formula; symmetry; case; functional; remark; result
CuBa2O3; Immm, orthorhombic; point defect S_O (next to 2 Cu), 1/15 substitution; LDA; -; density of states within about 0.4 eV of the Fermi energy 0.133 states/eV per atom
WPd2; Immm; -; r²SCAN+SOC; -; "density of states within about 0.2 eV of the Fermi energy 0.534 states/eV per atom; average Fermi velocity 5.149 10⁵ m/s"
KH3O2; P21/c, monoclinic; point defect Cs_K, 1/8 substitution; revM11; -; "computed widest band gap in the vicinity of the Fermi level 11.30 eV; computed energy separation between the highest filled and lowest empty states 11.30 eV"
SnIn2ZnO6; R3, rhombohedral; -; DD-r²SCANH; -; "computed widest band gap in the vicinity of the Fermi level 3.919 eV; computed energy separation between the highest filled and lowest empty states 3.919 eV"
AuAgB2O4; C2, monoclinic; -; N12; -; CBM effective mass 0.85 m₀
Ga3AlAu2Cu2Ta16; I422, tetragonal; -; r²SCAN; -; "density of states within about 0.4 eV of the Fermi energy 0.609 states/eV per atom; enthalpy of mixing ΔH_mix from the P422 end members Ta8CuAuGa2 and Ta8CuAuAl2 5.158 meV atom⁻¹"
V8Al4CN3; P-3m1; -; PBEsol+SOC; -; density of states within about 0.4 eV of the Fermi energy 0.664 states/eV per atom
NiTiSc(001) surface; Pnma, orthorhombic; d_slab = 3.7 Å; vdW-DF2; -; workfunction 3.38 eV
K2NiF4-type C2S(100) surface; -; d_slab = 5.3 Å; LDA; doubtful: it includes the strain energy of another functional's geometry; surface energy γ 1.69 J/m^2
HgCu2GeSSe3(010) surface; Cm, monoclinic; d_slab = 12.1 Å; HSE; doubtful: it includes the strain energy of another functional's geometry; surface energy γ 0.39 J/m^2
Bi3PS3; P21/m, monoclinic; neutral point defect Bi_P, 28-atom supercell, referenced to the pure elements; PET-OMat-S (machine-learned potential); -; defect formation energy 0.84 eV
Cu2Sc5; C2/c, monoclinic; -; r²SCAN; -; density of states within about 0.4 eV of the Fermi energy 0.911 states/eV per atom
Ni2MnSc3(110) surface; P4/mmm, tetragonal; d_slab = 6.6 Å; HSE; -; computed electronic band gap 0.00 eV
SnZnCdSe4; I-4, tetragonal; point defect Sb_Sn, 1/5 substitution; r²SCAN+D3(BJ)-ATM; -; "net spin magnetisation per cell 0.994 μB; highest spin moment of any atom 0.140 μB"
In7Mg2(10-11) surface; P-31m, trigonal; d_slab = 8.4 Å; HSEsol; doubtful: it includes the strain energy of another functional's geometry; surface energy γ 0.44 J/m^2
Ga3In3PSb5; Cm, monoclinic; -; HISS+SOC; -; "computed widest band gap in the vicinity of the Fermi level 0.656 eV; computed energy separation between the highest filled and lowest empty states 0.656 eV"
ZnCr2C(11-20) surface; R-3m, rhombohedral; d_slab = 7.0 Å; PBEsol+DMFT; -; computed electronic band gap 0.00 eV
Ga2RuFeIn2; Amm2, orthorhombic; -; GGA-PBEsol; -; mean atomic volume 16.1 Å³/atom
Ga4PAs2Sb; P3m1, trigonal; point defect Sn_Sb (site 1 of 2), 1/6 substitution; GGA-PBEsol; -; substitution energy 0.39 eV
Fe5MnNi6; Cm, monoclinic; -; HSEsol; -; computed electronic band gap 0.00 eV
Zn2Ni3La(110) surface; Cmcm, orthorhombic; d_slab = 6.1 Å; HSE; -; density of states within about 0.2 eV of the Fermi energy 0.461 states/eV per atom
InPt2SrSb(010) surface; P21/m, monoclinic; d_slab = 6.8 Å; HSE; -; density of states within about 0.2 eV of the Fermi energy 0.505 states/eV per atom
Al5Co4Rh(101) surface; P4/mmm, tetragonal; d_slab = 11.2 Å; GGA-PBEsol; -; "density of states within about 0.2 eV of the Fermi energy 0.564 states/eV per atom; spin polarisation in the vicinity of the Fermi level -12.98 %; highest spin moment of any atom 1.349 μB"
BeSr2P2(100) surface; Cmc21, orthorhombic; d_slab = 3.9 Å; HSEsol+SOC; -; computed electronic band gap 2.12 eV
Pb4STe3; C2/m; (100) surface, 14.5 Å film; r²SCAN; -; "nearest-neighbor distance averaged over all atoms 2.956 Å; distance between the top and bottom atomic planes of the slab 14.84 Å; minimum interatomic distance 2.790 Å"
wurtsalt ZrZnN2(11-20) surface; -; d_slab = 6.5 Å; r²SCAN+rVV10; -; E_vac − E_VBM 4.57 eV
Al3Fe4Si(110) surface; P4/mmm, tetragonal; d_slab = 4.0 Å; PBEsol+SOC; -; surface energy γ 2.19 J/m^2
ordered WS1.5Te0.5; C2/m, monoclinic; -; BEEF-vdW; -; harmonic average of the effective mass of holes over crystal directions 0.841 m₀
Al2CuSc3(101) surface; P4/mmm, tetragonal; d_slab = 6.1 Å; vdW-DF3-opt2; -; density of states within about 0.2 eV of the Fermi energy 0.908 states/eV per atom
La2ScAlO6; P21/c; Hg substituting for Al, 1 in 4; B3LYP; -; "computed widest band gap in the vicinity of the Fermi level 3.620 eV; computed energy separation between the highest filled and lowest empty states 1.383 eV; net spin magnetisation per cell 1 μB; highest spin moment of any atom 0.288 μB"
WPtNi2; I-4m2; -; LDA; -; "density of states within about 0.2 eV of the Fermi energy 0.676 states/eV per atom; average Fermi velocity 3.086 10⁵ m/s"
CuAsSe(100) surface; Pnma, orthorhombic; d_slab = 17.4 Å; PET-OMAD-S (machine-learned potential); -; surface energy γ 0.37 J/m^2